Calculated properties

When SnSe containing 10^19.95 Na atoms/cm³, grown at 570 °C and anion richness 1 (0 = anion-poor, 1 = anion-rich) is calculated with VASP (PBEsol with hybrid band edges), the base-10 logarithm of the hole concentration per cm³ is 19.95, the log10 dopant solubility [cm^-3] is 20.21 and the supersaturation in energy terms is -0.105 eV. When aluminum-doped 4H-SiC with a doping concentration of 10^20.24 cm⁻³, annealed at 1200 °C after growth at 1700 °C, an anion share of 1 and a hydrogen pressure of 10^−1 bar is calculated with our DFT code (r2SCAN) (remark: hydrogen from H2 or its compound with the anion, whichever gives it the lower chemical potential), the base-10 logarithm of the hole concentration per cm³ is 19.87, the log₁₀ of the concentration of compensating charges in cm⁻³ is 15.79 and the supersaturation in energy terms is 0.0556 eV. We ran VASP (PBEsol) on WS₂ containing 10^17.4 Nb atoms/cm³, grown at 650 °C and anion richness 0.75 (0 = anion-poor, 1 = anion-rich) and found that its base-10 logarithm of the hole concentration per cm³ is 17.10, its acceptor level measured from the valence-band edge is 0.110 eV and its supersaturation in energy terms is -1.18 eV. When SnS containing 10^17.5 Na atoms/cm³, grown at 700 °C and anion richness 1 (0 = anion-poor, 1 = anion-rich) is calculated with our DFT code (r2SCAN), the base-10 logarithm of the hole concentration per cm³ is 20.41, the log₁₀ of the concentration of compensating charges in cm⁻³ is 15.05 and the supersaturation in energy terms is -0.760 eV. When Ge grown at 400 °C and doped with Ga to 10^20.16 cm⁻³ is calculated with VASP (PBEsol with hybrid band edges), the base-10 logarithm of the hole concentration per cm³ is 20.16, the acceptor level measured from the valence-band edge is 0.00817 eV and the supersaturation in energy terms is 0.0217 eV. We ran VASP (PBEsol with hybrid band edges) on a crystal of GaAs with beryllium doping of 10^18 per cm³, thermally annealed at 350 °C following 1000 °C growth at anion share 0 under hydrogen at 10^−3.5 bar and found that its base-10 logarithm of the hole concentration per cm³ is 17.97, its acceptor level measured from the valence-band edge is 0.0202 eV, its log₁₀ of the concentration of compensating charges in cm⁻³ is 14.46 and its supersaturation in energy terms is -0.843 eV.